Simulation summary

According to r²SCAN, interstitial oxygen at an asymmetric 70° grain boundary in hexagonal close-packed ruthenium, boundary planes (10 6̄ 4̄ 1)/(8 6̄ 2̄ 9̄) (site ranked 56 of 137 from the most stable by a learned potential, 0.99 solute atoms per nm²) (remark: not checked against measurements) has a segregation energy from its most stable site in bulk Ru (negative if bound) of -1.01 eV.